Simulation summary

Q: What does G0W0@ωB97X-D3(BJ)//ωB97X-D3(BJ) give for gaseous CuH2 (name: copper dihydride) (remark: not checked against measurements)?
A: The binding energy of occupied level 7 (counted from the highest, with levels of like energy grouped) is 12.8 eV, the binding energy of occupied level 8 (counted from the highest, with levels of like energy grouped) is 13.5 eV and the binding energy of occupied level 9 (counted from the highest, with levels of like energy grouped) is 13.7 eV.

Q: What does r²SCAN give for an O atom (bonded to 3 In; 3.80 Å from the defect) at interstitial H (charge +1; as a hydroxyl; nearest metals Ga at 2.4 Å, In at 2.6 Å, In at 2.8 Å, In at 2.9 Å and Zn at 3.2 Å) in In-Ga-Zn oxide (amorphous, 10:1:1 metal atomic ratio) (remark: not checked against measurements; a learned potential made the glass; includes a lasting rearrangement of the glass; without the cell's charged background, about 0.2 eV higher per unit of positive charge; with the core hole its sign may differ)?
A: The initial-state O 1s binding-energy shift (relative to its element's mean in the defect-free film) is -0.11 eV and the initial-state O 1s binding-energy shift (relative to the same atom without the defect) is 0.06 eV.

Task: estimate the r2SCAN+rVV10 result for the ligand transfer F* + AlCl3 → Cl* + AlFCl2, which hands Cl to the added Al atom (originally bonded to 5 F) on defective α-AlF₃(011̄2) surface with one AlF₃ added as an ad-unit (1.92 nm² surface cell).
Answer: length of the new Cl-Al bond in the product 2.06 Å

Task: estimate the HSE result for Ge on Al's site next to interstitial O in α-Al2O3 in R-3c (in its lowest form at each charge) (remark: not checked against measurements).
Answer: relaxation volume (charge -3, Fermi level at the valence band top) 24.9 Å³, relaxation volume (charge -3, Fermi level at the conduction band bottom) 0.2 Å³, slope of the formation energy with tensile biaxial strain in the (001) plane (charge -3, Fermi level at the valence band top) -951 meV/%, slope of the formation energy with tensile strain under uniaxial stress along [100] (charge -3, Fermi level at the valence band top, minimum over orientations) -367 meV/% and slope of the formation energy with tensile strain under uniaxial stress along [100] (charge -3, Fermi level at the valence band top, maximum over orientations) -306 meV/%

Task: estimate the r2SCAN+rVV10 result for a shorted capacitor of wurtzite Al0.67Sc0.33N (0001) between Mo(110) electrodes (8 cation planes thick, ordered alloy with zigzag chains of the rarer cation, bcc Mo strained to fit the film, abrupt single-domain model, polarized from bottom to top, with one N vacancy in the layer of cation plane 5 from the bottom, one per 83 Å², neutral cell) (remark: not checked against measurements).
Answer: distance from the emptied site to the nearest Sc (after relaxation) 2.08 Å and distance from the emptied site to the nearest Al (after relaxation) 1.92 Å

Q: What does rev-vdW-DF2 give for the band of the N-H stretch of weakly hydrogen-bonded NH bonded to three Ti (4 modes per cell) at the reacting site after the step N-H* + MoO2Cl2 → N-MoO2Cl* + HCl on TiN(111) (1 ML NH on the next-layer N sites) (cell area 0.9 nm²) (remark: an idealized termination; the product may have lower forms)?
A: The mean length of the stretching bonds is 1.027 Å.

Task: estimate the B3LYP-D4/C-PCM with no outer waters result for aqueous [WOCl(OH)3(H2O)]⁻ (distorted octahedral, doublet).
Answer: bond length from W to Cl 2.464 Å, bond length from W to oxo 1.730 Å, shortest bond length from W to hydroxide 1.975 Å, longest bond length from W to hydroxide 1.998 Å and bond length from W to water 2.495 Å

Task: estimate the DD-PBE0 result for self-trapped holes (a peroxide at charge +2) in amorphous Ga-Zn oxide (Ga:Zn = 1:2) (mean over sites at the top of the valence band, Fermi level at the conduction band minimum, against the perfect film) (remark: a learned potential made the glass; not checked against measurements, and a related check on crystals missed).
Answer: formation energy (charge +2) 5.36 eV

Task: estimate the ωB97M-V//ωB97X-D3(BJ) result for gaseous SbCl2(NHtBu) (name: (tert-butylamido)dichloroantimony) (remark: not checked against measurements; the ion is at best metastable).
Answer: adiabatic ionization energy 8.38 eV

Task: estimate the binary-encounter-Bethe (BEB) theory on G0W0 levels//ωB97X-D3(BJ) result for gaseous CBrI (name: bromoiodomethylene) (remark: this method missed its lab check).
Answer: peak total electron-impact ionization cross section 11.7 Å²

Task: estimate the one-shot HSE06 on r2SCAN+rVV10 orbitals and geometries result for an isolated slab with 6 metal-atom layers built from bulk P21/c ZrO₂ in the (1̄11) orientation (H₂O-covered faces (2 per face), doped with 2 La on Zr sites and 1 O vacancy per 44 Å² cell, dopants at the film center) (remark: not checked against measurements).
Answer: solution energy (taking up hexagonal La2O3 and giving off monoclinic ZrO2) 0.891 eV per La

Q: What does transition-state theory on PBEsol give for one Mn atom adsorbed on a monolayer of h-BN (remark: the same calculation in r2SCAN+rVV10 missed its lab check on barriers; the search for paths was incomplete; the prefactor is assumed, and may be tenfold off; only a scale, as the barrier is under 3 kT)?
A: The rate per path of hopping in the easiest direction (25 °C) is 5.5e+12 s⁻¹, the rate per path of hopping in the easiest direction (100 °C) is 7.1e+12 s⁻¹, the rate per path of hopping in the easiest direction (250 °C) is 1e+13 s⁻¹ and the rate per path of hopping in the easiest direction (400 °C) is 1.3e+13 s⁻¹.

Q: What does r²SCAN give for the Mg_W substitutional defect at the (114) symmetric [11̄0]-tilt grain boundary in C11b WSi₂ (ground-state solute position, one solute per 0.82 nm² of boundary)?
A: The shortest Mg-Si distance from the solute is 2.57 Å, the shortest Mg-W distance from the solute is 2.94 Å, the Bader charge of the Mg solute is 1.62 e and the Voronoi volume of the Mg solute is 15.2 Å³.

Task: estimate the r2SCAN on r2SCAN+rVV10 geometries result for a surface Ge atom (bonded to 2 H and 2 Ge; 0.1 Å above the adsorbate-free surface's top heavy atom) beside reacted tBuOH (split into C4H9O (on Si) and H (on Ge)) on H-terminated Si₀.₅Ge₀.₅(100)-(2×1) (one H per dimer atom) (adsorption density 0.82 nm⁻²) (remark: one random arrangement of the alloy; other products may be lower).
Answer: Bader charge of Ge (ground state) 0.60 e and Bader charge of Ge (with the core hole, counting its charge) 0.39 e

Task: estimate the r²SCAN result for a Si dangling bond (backed by two Si and one O) with added H near the interface of Al-doped HfO2/SiO2 on Si(001) (0.5 Å deep in Si, interface 4, bottom Si(001)/SiO₂ interface) (remark: one site in one model; shallow levels aren't counted; a lower structure may be missing).
Answer: stable charge across the gap of Si 0.00 e

Task: estimate the DD-PBE0 on HSE06 geometries result for Sc incorporated on the Sn sublattice (Sc_Sn) in rutile tin dioxide in #136 (charge +1, spin 1, about C2v symmetry, nucleus: Sn with 6 O at 2.00 to 2.18 Å, 2.18 Å from the atom with the most spin, mean of 2 alike) (remark: the isotropic part lacks core polarization).
Answer: isotropic ¹¹⁹Sn hyperfine coupling a 60.4 MHz and axial ¹¹⁹Sn hyperfine coupling b (A∥ = a + 2b) 2.36 MHz

Task: estimate the HISS result for interstitial H near the interface of Hf₀.₅Zr₀.₅O₂/SiO₂ on Si(001) (0.6 Å on the SiO₂ side of interface 2, the first interface of SiO₂ with Hf₀.₅Zr₀.₅O₂, bonds to 1 O (q = +1), to 1 Hf (q = -1)) (remark: one site in one model; its depth differs with its charge; the same calculation in HSE06 missed its lab check).
Answer: transition level above valence band of Si (+1/-1) 0.64 eV

Q: What does LAK on r2SCAN geometries give for GaAlAs2 (P-4m2) with Mg on 6.25% of the Al sites (6.8×10²⁰ cm⁻³) (ordered alloy, periodic array of neutral dopants, at the undoped r2SCAN lattice, no spin-orbit coupling) (remark: not checked against measurements)?
A: The band velocity relative to the undoped band's (corrected for the array's band folding, at the Fermi surface) is 0.96, the spectral weight kept by the unfolded band (at the Fermi surface) is 93 %, the share of the band on Mg (at the Fermi surface) is 0.8 % and the share of the band on the replaced atom before doping (at the Fermi surface) is 0.5 %.

Q: What does HSE06 on r2SCAN geometries give for an In atom (bonded to 5 O; 3.57 Å from the defect) at interstitial H (charge -1; as H on metal; nearest metals In at 1.8 Å, In at 3.0 Å, Ga at 3.1 Å, Ga at 3.2 Å and Ga at 3.2 Å) in In-Ga-Zn oxide (amorphous, 1:4:1 metal atomic ratio) (remark: such values missed their lab check, which had only other elements; a learned potential made the glass; usually not the lowest form at this charge; includes a lasting rearrangement of the glass)?
A: The quadrupole coupling C_Q of ¹¹⁵In is 246 MHz.

Q: What does r2SCAN-D4/SMD//B3LYP-D4 give for cleavage of the Si-C bond in SiF₃-CH₂OH by aqueous F⁻, a cluster model for as-deposited and plasma-treated low-k dielectrics (3 extra explicit H2O, [etchant] = 1 M, associative pathway) (remark: this method missed its lab check; the change with temperature is unreliable)?
A: The log10 of the Eyring rate per bond in s⁻¹ (80 °C, 1 mol/L of etchant) is -3.6.

Q: What does r²SCAN give for an In atom (neighbours O at 2.07, 2.07, 2.22 and 2.33 Å; H at 1.89 Å; nearest metal Zn at 3.08 Å; 1.89 Å from the defect) at an O vacancy holding two H (charge 0; as two H on metals; the missing O was bonded to 2 In and 2 Zn; nearest metals Zn at 2.0 Å, In at 2.1 Å, Zn at 2.5 Å, In at 2.7 Å and In at 3.4 Å) in a-InZnO (In:Zn = 1:1) (remark: such values missed their lab check, which had only other elements; a learned potential made the glass; the structure isn't a minimum in HSE06)?
A: The quadrupole coupling C_Q of ¹¹⁵In is -285 MHz and the field-gradient asymmetry η is 0.71.

Task: estimate the harmonic transition-state theory on rev-vdW-DF2 result for the bond-breaking step that turns adsorbed AlCl₄ into adsorbed AlCl₃ plus chlorine adatom on Al/Ru-terminated RuAl(110) (remark: this method missed its lab check on barriers).
Answer: log10 of the forward rate constant in s⁻¹ (200 °C) 10.2, log10 of the forward rate constant in s⁻¹ (300 °C) 10.5, log10 of the forward rate constant in s⁻¹ (400 °C) 10.8 and log10 of the backward rate constant in s⁻¹ (300 °C, per site at unit coverages) 5.5

Task: estimate the G0W0@ωB97X-D3(BJ)//ωB97X-D3(BJ) result for gaseous Ge(OEt)2 (name: diethoxogermanium).
Answer: binding energy of occupied level 13 (counted from the highest, with levels of like energy grouped) 17.5 eV

Q: What does r2SCAN+rVV10 on rescaled rev-vdW-DF2 geometries give for the H_Si defect 2.6 Å beneath the Si-terminated MnP-type RhSi(011) surface (crystal axes b, a, c in order of increasing length) (remark: the same calculation in rev-vdW-DF2 missed its lab check on pure metals)?
A: The substitution energy (H taken from gaseous ½ H2, Si returned to solid Si) is 2.64 eV and the segregation energy (from the like site 4.2 Å deep, negative if this site is favored) is 0.02 eV.

Task: estimate the rev-vdW-DF2 result for a 1T-PtSe₂-monolayer-supported Zn3 cluster (unreacted with the surface) (remark: the same calculation in r2SCAN+rVV10 missed its lab check).
Answer: energy of the heaped or upright form less the flat-lying form 0.06 eV

Task: estimate the HSE06 + transition-state theory with a kT/h prefactor result for Si dangling bond back-bonded to two Si and one O near the HfO₂/Si(001) interface (0.6 Å into the Si from interface 2, the lower (001) face of Si against HfO2, total charge 0, reaction: among the atoms of Si-F + H2O, a step that breaks Si-F, Hf-O, O-Hf, Hf-O and O-H and forms Si-O, O-Hf, O-H, Hf-F and Hf-O) (remark: one path at one site in one model; a more direct path may be much lower; an end point may not be fully relaxed; more than one step, with one saddle converged; not checked against measurements).
Answer: log10 of the zero-point-corrected forward rate per second (at 125 °C) -9.9 and log10 of the zero-point-corrected forward rate per second (at 400 °C) -0.4

Task: estimate the r2SCAN-D4/SMD//B3LYP-D4 result for F⁻-mediated splitting of SnF₃-OSn(OH)₃ (SnO₂ model cluster) at its Sn–O bond under aqueous conditions (extra explicit H2O: 3, etchant: 1 mol/L, path: alternative to lowest found, mechanism: metal binds incoming group first) (remark: this method missed its lab check; the metal has fewer neighbors than in many solids, so may react far more easily than its film; the metal may hold too few waters; ωB97M-V's barriers on metals are below measured ones; forms with a further bridge, which can be much lower, were left out).
Answer: Gibbs energy barrier at 25 °C (largest rise from the reactants or any minimum reached first) 91.4 kJ/mol

Q: What does ωB97M-V/SMD//B3LYP-D4 give for the first intermediate in the aqueous cleavage of the Si-O bond of Si(CH3)(OH)2-OSiH3 (a cluster model of a low-k organosilicate) by water (2 further explicit waters, in pure water, associative path; at this point: adduct)?
A: The Si-O Wiberg bond order (bond to the leaving group) is 0.52, the intrinsic atomic orbital charge on the central Si is 1.78 e and the intrinsic atomic orbital charge on the leaving O is -1.04 e.

Task: estimate the DD-PBE0 on HSE06 geometries result for a Zn–Bi defect pair (Zn_Si–Bi_Si) in diamond cubic silicon (charge 0, spin 1/2, about Cs symmetry, nucleus: Bi with 3 Si at 2.61 to 2.63 Å and 1 Zn at 2.66 Å, part of the defect, 3.82 Å from the atom with the most spin) (remark: probably depends on the cell's size; rough, as it's sensitive to the k-mesh; the isotropic part lacks core polarization).
Answer: isotropic ²⁰⁹Bi hyperfine coupling a -66.7 MHz and axial ²⁰⁹Bi hyperfine coupling b (A∥ = a + 2b) 10.7 MHz

Task: estimate the LAK ΔSCF on r2SCAN geometries result for an O atom (bonded to 3 Zr at 2.15 to 2.46 Å and 1 Pt at 2.16 Å; 2.2 Å into the amorphous ZrO2 from the electrode's outer plane) in a stack of Pt(111)/amorphous ZrO₂/Pt(111) stack (remark: atoms' shifts narrowly missed their lab check; one small model of the interface; the shift's zero is unsure by a few tenths of an eV).
Answer: core-level O 1s binding-energy shift (relative to the mean line 3 to 5.5 Å from the metal in the amorphous ZrO2) 0.31 eV

Task: estimate the BEEF-vdW on rev-vdW-DF2 geometries result for an ordered monolayer of the carboxylic acid C13H23F3O2 (R-COOH → RCOO* + ½ H2, R = 12,12,12-trifluorododecyl) on clean rhodium (111) surface (molecular coverage 3.22 nm⁻², 1 per periodic cell) (remark: not checked against measurements).
Answer: reaction energy per molecule (from the uncoated surface and the gas, negative if favourable) -1.42 eV and work function of the uncoated surface 5.37 eV

Q: What does r²SCAN give for an O atom (bonded to 3 In; 2.98 Å from the defect) at an O vacancy holding two H (charge 0; as two H on metals; the missing O was bonded to 3 In; nearest metals In at 2.0 Å, In at 2.3 Å, In at 2.5 Å, Zn at 2.9 Å and In at 3.4 Å) in amorphous In-Zn oxide (In:Zn = 5:1) (remark: not checked against measurements; a learned potential made the glass; with the core hole its sign may differ)?
A: The initial-state O 1s binding-energy shift (relative to its element's mean in the defect-free film) is -0.27 eV and the initial-state O 1s binding-energy shift (relative to the same atom without the defect) is -0.17 eV.